DFT results

compound & symmetry & theory & HSE06 band gap of the underlying bands, including spin–orbit coupling [eV] \\
\hline
ordered Ge$_{0.125}$Si$_{0.875}$ & P$\bar{4}$3m & r2SCAN's bands fitted to HSE06's (with spin-orbit coupling) & 0.93 \\